{"compound": "NiAg2Zn", "space_group": "P4/mmm", "method": "revPBE", "lowest optical phonon at the zone centre (negative if imaginary) [cm⁻¹]": 103.7}
{"compound": "Pb₃Ba", "space_group": "#221", "method": "SevenNet-0 (machine-learned potential)", "lowest optical phonon at the zone centre (negative if imaginary) [cm⁻¹]": -25.37}
{"compound": "In₃SbS₄", "space_group": "#121", "method": "MACE-MPA-0 (machine-learned potential)", "remark": "doubtful: it relaxed to a cell whose proportions differ from the given one's by over 8%", "lowest optical phonon at the zone centre (negative if imaginary) [cm⁻¹]": -57.66}
{"compound": "SnSi₅C₆", "space_group": "#156", "method": "DFT-PBEsol", "lowest optical phonon at the zone centre (negative if imaginary) [cm⁻¹]": 89.91, "mean electronic relative permittivity": 7.624}
{"compound": "ZnCdS₂", "space_group": "#156", "method": "CHGNet 0.3.0+D3(BJ) (machine-learned potential)", "lowest optical phonon at the zone centre (negative if imaginary) [cm⁻¹]": 39.56}
{"compound": "tetragonal ZrOS", "space_group": "P4/nmm", "system": "-3% uniaxial strain along [110], other dimensions held", "method": "DFT-PBEsol", "lowest optical phonon at the zone centre (negative if imaginary) [cm⁻¹]": 173.0}
{"compound": "AgMo₃", "space_group": "#221", "method": "PET-OMat-S (machine-learned potential)", "lowest optical phonon at the zone centre (negative if imaginary) [cm⁻¹]": 127.3}
{"compound": "YLuScAlO6", "space_group": "R3", "method": "MACE-MPA-0 (machine-learned potential)", "lowest optical phonon at the zone centre (negative if imaginary) [cm⁻¹]": 148.1}
{"compound": "Al₄TeSeS₂", "space_group": "#156", "system": "+1.5% biaxial strain in the (0001) plane", "method": "DFT (LDA)", "lowest optical phonon at the zone centre (negative if imaginary) [cm⁻¹]": 25.51}
{"compound": "B₄P₂AsSb", "space_group": "#8", "method": "MACE-MPA-0 (machine-learned potential)", "lowest optical phonon at the zone centre (negative if imaginary) [cm⁻¹]": 109.9}
{"compound": "Ge7C", "space_group": "P3m1", "method": "DFT-PBEsol", "lowest optical phonon at the zone centre (negative if imaginary) [cm⁻¹]": 49.87}
{"compound": "NbVCN", "space_group": "#156", "method": "DFT-PBEsol", "lowest optical phonon at the zone centre (negative if imaginary) [cm⁻¹]": 198.2}
{"compound": "zinc-blende InP", "space_group": "F-43m", "system": "-1.5% uniaxial strain along [110]", "method": "SevenNet-0+D3(BJ) (machine-learned potential)", "lowest optical phonon at the zone centre (negative if imaginary) [cm⁻¹]": 278.6}
{"compound": "tetragonal cesium superoxide", "space_group": "#139", "system": "-1.2% biaxial strain in the (001) plane", "method": "DFT (LDA)", "lowest optical phonon at the zone centre (negative if imaginary) [cm⁻¹]": 168.7}
{"compound": "Cr₂W₂ZrHf", "space_group": "#44", "method": "SevenNet-0 (machine-learned potential)", "lowest optical phonon at the zone centre (negative if imaginary) [cm⁻¹]": 64.80}
{"compound": "AlCo₂Mo", "space_group": "#225", "method": "MACE-MPA-0 (machine-learned potential)", "lowest optical phonon at the zone centre (negative if imaginary) [cm⁻¹]": 141.1}
{"compound": "HfSn3S6Se2", "space_group": "Cm", "method": "MACE-MPA-0 (machine-learned potential)", "lowest optical phonon at the zone centre (negative if imaginary) [cm⁻¹]": 50.17}
{"compound": "KYZn6P5", "space_group": "I4mm", "method": "SevenNet-0 (machine-learned potential)", "lowest optical phonon at the zone centre (negative if imaginary) [cm⁻¹]": -52.26}
{"compound": "Al₄As₃Sb", "space_group": "#38", "method": "PET-MAD-S 1.6+D3(BJ) (machine-learned potential)", "lowest optical phonon at the zone centre (negative if imaginary) [cm⁻¹]": 55.89}
{"compound": "ScYN2", "space_group": "P4/mmm", "method": "DFT-PBE", "lowest optical phonon at the zone centre (negative if imaginary) [cm⁻¹]": -145.2}
{"compound": "NiPtFeMn", "space_group": "#47", "method": "SevenNet-l3i5 (machine-learned potential)", "lowest optical phonon at the zone centre (negative if imaginary) [cm⁻¹]": 69.67}
{"compound": "In₂BSb₃", "space_group": "#164", "method": "PET-OMat-S (machine-learned potential)", "lowest optical phonon at the zone centre (negative if imaginary) [cm⁻¹]": 16.44}
{"compound": "Cu₂LiRbTe₂", "space_group": "#164", "method": "PET-OMAD-S (machine-learned potential)", "lowest optical phonon at the zone centre (negative if imaginary) [cm⁻¹]": 30.77}
{"compound": "Ba₂CsPCl₂", "space_group": "#187", "method": "DFT (LDA)", "lowest optical phonon at the zone centre (negative if imaginary) [cm⁻¹]": 37.52}
{"compound": "LaY", "space_group": "P-6m2", "system": "at 8 GPa", "method": "PET-MAD-S 1.6 (machine-learned potential)", "lowest optical phonon at the zone centre (negative if imaginary) [cm⁻¹]": 66.64}
{"compound": "2H-niobium disulfide", "space_group": "#194", "system": "at 4 GPa", "method": "GFN1-xTB (tight binding)", "lowest optical phonon at the zone centre (negative if imaginary) [cm⁻¹]": -49.54}
{"compound": "cobalt(II) telluride", "space_group": "#194", "method": "DFT-PBEsol", "lowest optical phonon at the zone centre (negative if imaginary) [cm⁻¹]": 107.9}
{"compound": "Al₄NiPtRu₂", "space_group": "#6", "method": "MACE-MPA-0 (machine-learned potential)", "remark": "doubtful: it relaxed to a cell whose proportions differ from the given one's by over 8%", "lowest optical phonon at the zone centre (negative if imaginary) [cm⁻¹]": 56.17}
{"compound": "HZO", "space_group": "#115", "system": "-0.75% biaxial strain in the (001) plane", "method": "DFT-PBE", "lowest optical phonon at the zone centre (negative if imaginary) [cm⁻¹]": 74.48, "mean electronic relative permittivity": 5.247}
{"compound": "Mg3ZnS4", "space_group": "Pm-3m", "system": "-1.5% biaxial strain in the (001) plane", "method": "PET-OMAD-S+D3(BJ) (machine-learned potential)", "lowest optical phonon at the zone centre (negative if imaginary) [cm⁻¹]": 55.60}
{"compound": "Hg4SSe3", "space_group": "Pm", "method": "PET-MAD-S 1.6+D3(BJ) (machine-learned potential)", "lowest optical phonon at the zone centre (negative if imaginary) [cm⁻¹]": 15.01}
{"compound": "Zn₂Hg₂S₃Se", "space_group": "#156", "method": "PET-OMAD-S (machine-learned potential)", "lowest optical phonon at the zone centre (negative if imaginary) [cm⁻¹]": 21.43}